Q: What does HSE06 on r2SCAN geometries give for an O atom (bonded to 2 In and 2 Zn; 2.63 Å from the defect) at an O vacancy holding two H (charge +2; as one H on metal and a hydroxyl; the missing O was bonded to 2 In, 1 Ga and 1 Zn; nearest metals In at 1.6 Å, Ga at 2.4 Å, In at 2.5 Å, Zn at 2.8 Å and In at 3.7 Å) in amorphous In-Ga-Zn oxide (In:Ga:Zn = 4:1:1) (remark: such values missed their lab check; a learned potential made the glass; the sign means little, as η is near 1)?
A: The ¹⁷O quadrupole coupling C_Q (eQV_zz/h) is -1.29 MHz.

Q: What does r²SCAN give for an O atom (bonded to 3 In and 1 Zn at 1.93 to 2.30 Å) in amorphous In-Ga-Zn-O (In:Ga:Zn = 3:1:2) (pristine, quenched model 1) (remark: such values missed their lab check; a learned potential made the glass; the sign means little, as η is near 1)?
A: The ¹⁷O quadrupole coupling C_Q (eQV_zz/h) is 2.00 MHz and the asymmetry parameter η of the electric field gradient tensor is 0.93.

Task: estimate the LAK on r2SCAN geometries result for an O atom (bonded to 2 In and 2 Ga; to 2 In and 1 Ga without the defect; 2.79 Å from the defect) at interstitial H (charge -1; as H on metal; nearest metals Ga at 1.6 Å, In at 2.2 Å, Zn at 3.5 Å, Zn at 3.8 Å and In at 4.0 Å) in amorphous InGaZnO4 of low density (4.75 g/cm³) (remark: such values missed their lab check; a learned potential made the glass; usually not the lowest form at this charge; the sign means little, as η is near 1).
Answer: ¹⁷O quadrupole coupling C_Q (eQV_zz/h) 2.61 MHz

Task: estimate the LAK on r2SCAN geometries result for an O atom (bonded to 3 In at 2.07 to 2.14 Å) in In2O3 in the amorphous state (pristine, quenched model 1) (remark: such values missed their lab check; a learned potential made the glass).
Answer: ¹⁷O quadrupole coupling C_Q (eQV_zz/h) -3.80 MHz

Task: estimate the LAK on r2SCAN geometries result for an O atom (bonded to 2 In and 2 Ga; to 1 In and 2 Ga without the defect; 3.27 Å from the defect) at interstitial H (charge -1; as a hydroxyl; nearest metals Zn at 2.3 Å, Ga at 2.5 Å, Ga at 2.5 Å, Zn at 2.6 Å and Zn at 2.8 Å) in amorphous In-Ga-Zn-O (In:Ga:Zn = 2:1:2) (remark: such values missed their lab check; a learned potential made the glass; metals trap two of the electrons, and in HSE06 such forms are almost never as stable as charge +1).
Answer: ¹⁷O quadrupole coupling C_Q (eQV_zz/h) 4.24 MHz

Q: What does HSE06 on r2SCAN geometries give for an O atom (bonded to 1 In, 1 Ga and 2 Zn; 2.64 Å from the defect) at an O vacancy holding one H (charge -1; as H on metal; the missing O was bonded to 1 In, 1 Ga and 2 Zn; nearest metals Zn at 1.9 Å, Ga at 1.9 Å, In at 2.2 Å, Zn at 2.3 Å and Zn at 3.4 Å) in amorphous In-Ga-Zn oxide (In:Ga:Zn = 5:1:6) (remark: such values missed their lab check; a learned potential made the glass; it may ionize in a larger cell; metals trap two of the electrons, and in HSE06 such forms are almost never as stable as charge +1)?
A: The ¹⁷O quadrupole coupling C_Q (eQV_zz/h) is -2.81 MHz.

Task: estimate the HSE06 on r2SCAN geometries result for an O atom (bonded to 3 In and 1 Zn at 2.04 to 2.40 Å) in amorphous In-Ga-Zn-O (In:Ga:Zn = 2:1:1) (pristine, quenched model 7) (remark: such values missed their lab check; a learned potential made the glass).
Answer: ¹⁷O quadrupole coupling C_Q (eQV_zz/h) 2.83 MHz

Q: What does HSE06 on r2SCAN geometries give for an O atom (bonded to 2 In and 1 Ga at 1.82 to 2.10 Å) in amorphous oxide of In and Ga in the atomic ratio 2:1 (pristine, quenched model 1) (remark: such values missed their lab check; a learned potential made the glass)?
A: The ¹⁷O quadrupole coupling C_Q (eQV_zz/h) is 4.33 MHz.

Task: estimate the r²SCAN result for an O atom (bonded to 4 Zn; 3.35 Å from the defect) at an O vacancy holding one H (charge +1; as H on metal; the missing O was bonded to 4 Zn; nearest metals Zn at 1.8 Å, Zn at 2.0 Å, Zn at 2.5 Å, Zn at 3.0 Å and Ga at 3.0 Å) in amorphous oxide of Ga and Zn in the atomic ratio 1:2 (remark: such values missed their lab check; a learned potential made the glass; the sign means little, as η is near 1).
Answer: ¹⁷O quadrupole coupling C_Q (eQV_zz/h) 1.90 MHz and asymmetry parameter η of the electric field gradient tensor 0.90

Q: What does LAK on r2SCAN geometries give for an O atom (bonded to 2 Ga and 1 Zn; 3.03 Å from the defect) at an O vacancy holding one H (charge +1; as H on metal; the missing O was bonded to 1 In and 2 Ga; nearest metals Ga at 2.0 Å, In at 2.0 Å, Ga at 2.4 Å, Ga at 3.5 Å and Zn at 3.5 Å) in amorphous In-Ga-Zn-O (In:Ga:Zn = 2:3:1) (remark: such values missed their lab check; a learned potential made the glass)?
A: The ¹⁷O quadrupole coupling C_Q (eQV_zz/h) is 4.97 MHz.

Task: estimate the LAK on r2SCAN geometries result for an O atom (bonded to 2 In and 2 Zn; 3.34 Å from the defect) at an O vacancy (charge 0; the missing O was bonded to 2 In and 2 Zn; nearest metals In at 1.5 Å, Zn at 1.9 Å, In at 2.6 Å, Zn at 3.0 Å and Zn at 3.0 Å) in amorphous oxide of In and Zn in the atomic ratio 1:2 (remark: such values missed their lab check; a learned potential made the glass).
Answer: ¹⁷O quadrupole coupling C_Q (eQV_zz/h) 2.05 MHz

Q: What does r²SCAN give for an O atom (bonded to 1 Ga and 2 Zn; to 1 Ga and 3 Zn without the defect; 3.51 Å from the defect) at an O vacancy holding one H (charge -1; as H on metal; the missing O was bonded to 4 Zn; nearest metals Zn at 1.5 Å, Zn at 1.7 Å, In at 2.1 Å, Zn at 2.7 Å and Zn at 3.3 Å) in amorphous In-Ga-Zn-O (In:Ga:Zn = 1:1:4) (remark: such values missed their lab check; a learned potential made the glass; it may ionize in a larger cell; metals trap two of the electrons, and in HSE06 such forms are almost never as stable as charge +1)?
A: The ¹⁷O quadrupole coupling C_Q (eQV_zz/h) is 3.87 MHz and the asymmetry parameter η of the electric field gradient tensor is 0.65.

Task: estimate the HSE06 on r2SCAN geometries result for an O atom (bonded to 2 Ga and 1 Zn; 2.25 Å from the defect) at interstitial H (charge -1; as a hydroxyl; nearest metals Zn at 2.5 Å, Zn at 2.6 Å, In at 2.7 Å, Ga at 3.0 Å and Zn at 3.0 Å) in amorphous In-Ga-Zn-O (In:Ga:Zn = 1:3:6) (remark: such values missed their lab check; a learned potential made the glass; it may ionize in a larger cell; metals trap two of the electrons, and in HSE06 such forms are almost never as stable as charge +1; includes a lasting rearrangement of the glass; the sign means little, as η is near 1).
Answer: ¹⁷O quadrupole coupling C_Q (eQV_zz/h) -4.99 MHz

Task: estimate the r2SCAN with semicore states result for an O atom (bonded to 4 Zn at 1.94 to 2.07 Å) in amorphous oxide of In and Zn in the atomic ratio 1:3 (pristine, quenched model 2) (remark: such values missed their lab check; a learned potential made the glass).
Answer: ¹⁷O quadrupole coupling C_Q (eQV_zz/h) -3.53 MHz

Task: estimate the LAK on r2SCAN geometries result for an O atom (bonded to 4 In at 2.09 to 2.25 Å) in amorphous oxide of In and Ga in the atomic ratio 3:1 (pristine, quenched model 2) (remark: such values missed their lab check; a learned potential made the glass).
Answer: ¹⁷O quadrupole coupling C_Q (eQV_zz/h) -2.51 MHz

Q: What does HSE06 on r2SCAN geometries give for an O atom (bonded to 1 Ga and 2 Zn; 2.82 Å from the defect) at an O vacancy holding two H (charge 0; as two H on metals; the missing O was bonded to 2 In and 2 Zn; nearest metals Zn at 2.1 Å, Zn at 2.2 Å, In at 2.2 Å, In at 2.5 Å and Zn at 3.5 Å) in amorphous In-Ga-Zn-O (In:Ga:Zn = 1:1:2) (remark: such values missed their lab check; a learned potential made the glass)?
A: The ¹⁷O quadrupole coupling C_Q (eQV_zz/h) is 4.68 MHz.

Q: What does r²SCAN give for an O atom (bonded to 3 Ga at 1.83 to 1.95 Å) (the lower in coupling of 2 such) in Ga2O3 in the amorphous state (pristine, quenched model 1) (remark: such values missed their lab check; a learned potential made the glass)?
A: The ¹⁷O quadrupole coupling C_Q (eQV_zz/h) is -4.71 MHz and the asymmetry parameter η of the electric field gradient tensor is 0.87.

Q: What does LAK on r2SCAN geometries give for an O atom (bonded to 2 In and 2 Ga at 1.89 to 2.21 Å) in amorphous In-Ga-Zn-O (In:Ga:Zn = 1:4:1) (pristine, quenched model 2) (remark: such values missed their lab check; a learned potential made the glass)?
A: The ¹⁷O quadrupole coupling C_Q (eQV_zz/h) is 1.85 MHz.

Q: What does HSE06 on r2SCAN geometries give for an O atom (bonded to 3 Ga; 3.63 Å from the defect) at interstitial H (charge +1; as a hydroxyl; nearest metals Ga at 2.5 Å, Ga at 2.5 Å, Ga at 2.7 Å, Ga at 2.8 Å and Ga at 3.1 Å) in amorphous In-Ga oxide (In:Ga = 1:5) (remark: such values missed their lab check; a learned potential made the glass)?
A: The ¹⁷O quadrupole coupling C_Q (eQV_zz/h) is 6.14 MHz.

Q: What does HSE06 on r2SCAN geometries give for an O atom (of a hydroxyl; neighbours In at 2.17 Å (which has 5 O), In at 2.32 Å (6 O), In at 2.43 Å (5 O); H at 0.977 Å; 0.98 Å from the defect) at an O vacancy holding two H (charge +2; as one H on metal and a hydroxyl; the missing O was bonded to 3 In; nearest metals In at 2.1 Å, In at 2.5 Å, Zn at 2.8 Å, In at 2.9 Å and Zn at 3.4 Å) in amorphous In-Ga-Zn-O (In:Ga:Zn = 4:2:3) (remark: such values missed their lab check; a learned potential made the glass)?
A: The ¹⁷O quadrupole coupling C_Q (eQV_zz/h) is -5.79 MHz and the asymmetry parameter η of the electric field gradient tensor is 0.69.

Task: estimate the LAK on r2SCAN geometries result for an O atom (bonded to 2 In and 1 Ga at 1.94 to 2.19 Å) in amorphous In-Ga oxide (In:Ga = 1:1) (defect-free, quenched sample 1) (remark: such values missed their lab check; a learned potential made the glass).
Answer: ¹⁷O quadrupole coupling C_Q (eQV_zz/h) -4.02 MHz

Q: What does LAK on r2SCAN geometries give for an O atom (bonded to 1 In, 1 Ga and 2 Zn; 3.25 Å from the defect) at interstitial H (charge +1; as a hydroxyl; nearest metals Ga at 2.4 Å, Zn at 2.5 Å, Zn at 2.8 Å, Zn at 2.9 Å and Zn at 2.9 Å) in amorphous In-Ga-Zn-O (In:Ga:Zn = 1:3:2) (remark: such values missed their lab check; a learned potential made the glass)?
A: The ¹⁷O quadrupole coupling C_Q (eQV_zz/h) is -3.48 MHz.

Q: What does HSE06 on r2SCAN geometries give for an O atom (bonded to 3 In and 1 Zn; 3.20 Å from the defect) at an O vacancy holding two H (charge 0; as two H on metals; the missing O was bonded to 3 In and 1 Zn; nearest metals In at 1.9 Å, In at 2.5 Å, In at 2.5 Å, Zn at 2.6 Å and In at 3.6 Å) in amorphous In-Ga-Zn-O (In:Ga:Zn = 5:1:3) (remark: such values missed their lab check; a learned potential made the glass)?
A: The ¹⁷O quadrupole coupling C_Q (eQV_zz/h) is 3.05 MHz.

Task: estimate the LAK on r2SCAN geometries result for an O atom (bonded to 3 Ga at 1.85 to 2.01 Å) in amorphous oxide of Ga and Zn in the atomic ratio 1:1 (pristine, quenched model 2) (remark: such values missed their lab check; a learned potential made the glass).
Answer: ¹⁷O quadrupole coupling C_Q (eQV_zz/h) 5.82 MHz